Calculated properties

aluminum niobate (AlNbO₄) (P2₁, No. 4) | SevenNet-0 (machine-learned potential) (remark: without LO-TO splitting) | top zone-centre optical mode: 917 1/cm
Ge3Si3N8 (C2), +0.8% uniaxial strain along [001] | HSE03 | calculated band gap: 4.2 eV